DFT results

r2SCAN meta-GGA predicts that a (100) slab of t-HfO2 (8.9 Å film) (remark: doubtful: the cell's symmetry or starting geometry may have kept it from a lower structure) has a mean nearest-neighbour (NN) spacing of 2.043 Å, a film thickness measured between the outermost atomic centers of 7.258 Å and a closest atom–atom distance of 1.993 Å.

TM gives V2ZrCrN4 (vanadium zirconium chromium nitride) (Pmmm) an enthalpy of formation of -1.07 eV/atom.

r2SCAN meta-GGA predicts that the (110) surface of Rh2Cu5 (C2/c) (8.3 Å film) has an electronic DOS in a window of about ±0.2 eV centered on the Fermi energy of 1.018 states/eV per atom.

rVV10 gives a (11-20) slab of ordered In0.5Al0.5As (P3m1) (16.6 Å film) (remark: doubtful: it includes the strain energy of another functional's geometry) an E_surf of 0.63 J/m2.

r2SCAN+rVV10 predicts that GaNbO4 (gallium niobium oxide) (I41md) has a direction-averaged hole mass m_h (harmonic mean) of 1.843 m_e.

r2SCAN meta-GGA predicts that intermetallic Nb6Ag3Hg (Amm2) has a volume per atom of 18.0 Å^3/atom.

HSE06 hybrid DFT gives a (100) slab of Mg5Sb (magnesium antimonide) (Cmmm) (11.1 Å film) a computed band gap E_g of 0.00 eV.

r2SCAN meta-GGA gives a (11-20) slab of Ta2MoN3 (tantalum molybdenum nitride) (P-6m2) (4.4 Å film) an E_surf of 2.90 J/m2.

HSEsol predicts that a (101) slab of intermetallic NbSn2 (I4/mcm) (8.6 Å film) has an electronic DOS in a window of about ±0.2 eV centered on the Fermi energy of 0.355 states/eV per atom.

r2SCAN meta-GGA gives a neutral missing Zn atom (site 1 of 2) in intermetallic CaAu6Zn6 (C2/m) (26-atom cell) an electronic DOS in a window of about ±0.4 eV centered on the Fermi energy of 0.289 states/eV per atom.

HSE06+D3 gives ZrSHCl (R3m) an electron effective mass m* of 0.95 m_e.

PET-OMat-S (machine-learned potential) gives a (11-20) slab of ordered Cd0.5Zn0.5S0.75Te0.25 (R3m) (4.0 Å film) an E_surf of 0.13 J/m2.

OFR2 predicts that intermetallic ScTiCo8Au2 (P-4m2) (remark: doubtful) has a total magnetic moment per atom of 0.89 μB per atom.

BEEF-vdW predicts that a (010) slab of intermetallic SrAgZn2In (Imm2) (8.7 Å film) has an electronic DOS in a window of about ±0.2 eV centered on the Fermi energy of 0.501 states/eV per atom.

GGA-PBEsol predicts that Mn5Co (P-62m) has a cell length a of 4.254 Å, a c of 3.904 Å, a density of 9.057 g cm⁻³, a mean nearest-neighbour (NN) spacing of 2.411 Å and a closest atom–atom distance of 2.409 Å.

MS-PBEl predicts that SrRu2GeAs (I4mm) (remark: doubtful: it includes the strain energy of another functional's geometry) has an enthalpy of formation of -0.60 eV/atom.

GGA-PBEsol gives Ta substituting for Cd in stannite Cu2CdSiTe4 (I-42m) (20% Ta) (remark: doubtful) a total spin moment m_s of the cell of 0.498 Bohr magnetons and a maximum site-projected spin moment of 0.188 Bohr magnetons.

HSE06 hybrid DFT predicts that a neutral Ga-on-Al antisite (site 2 of 3) in GaAl5Sb6 (gallium aluminum antimonide) (R3) (48-atom cell) has a mean outward displacement of first-shell atoms from the defect site of -0.007 Å and a maximum host-atom displacement Δr_max of 0.008 Å.

PET-OMat-S (machine-learned potential) predicts that Sn-site Sb in intermetallic Nb6IrSn (Pm-3) (1 in 4) has a substitution energy E_sub of -0.31 eV.

r2SCAN meta-GGA predicts that a neutral Ti-on-Ge antisite in Ti6Ge2Si (P31m) (54-atom cell, from the pure elements) has an E_form of 3.30 eV.

BLYP predicts that a neutral In vacancy in a sheet of InSb2Se (36-atom cell) has an electronic DOS in a window of about ±0.4 eV centered on the Fermi energy of 0.373 states/eV per atom.

optPBE-vdW gives a (100) slab of Y2Cr2CSi2 (C2/m) (12.8 Å film) a total magnetic moment per atom of 0.36 μB per atom.

GGA-PBEsol gives BaSr4Nb4O15 (barium strontium niobium oxide) (P3m1) an enthalpy of formation of -3.06 eV/atom.

HISS predicts that the (110) surface of Ta5Pd (P4/mmm) (4.6 Å film) has a computed band gap E_g of 0.00 eV.

PBEsol+DMFT gives intermetallic Ti8Co7Ir (I4/mmm) a highest long-lived on-site d-electron moment in the paramagnetic (PM) phase of 0.706 Bohr magnetons, a max. instantaneous d moment of 1.619 Bohr magnetons and a mass enhancement m*/m of 1.764.

GGA-PBEsol gives LaAgSeTe (R-3m) a volume per atom of 28.2 Å^3/atom.

r2SCAN meta-GGA gives ScBiS2 (C2/c) a K_0 of 66 GPa.

r2SCAN meta-GGA gives the (100) surface of Cd3Zn2S5 (C2) (13.4 Å film) an ionization potential of 6.28 eV.

HSE06 hybrid DFT gives LaPSe (Pnma) an enthalpy of formation of -1.75 eV/atom.

DFT-LDA gives ordered AgTaSe2.5S0.5 (Cm) an electronic DOS in a window of about ±0.4 eV centered on the Fermi energy of 0.109 states/eV per atom.

HISS predicts that a (100) slab of Pb3SSeTe (C2/m) (6.5 Å film) has an ionization potential of 4.65 eV.

WC predicts that Zr-site Hf (15-fold site) in Zr3AlC (zirconium aluminum carbide) (Cmcm) (1 in 18) has an electronic DOS in a window of about ±0.4 eV centered on the Fermi energy of 0.711 states/eV per atom.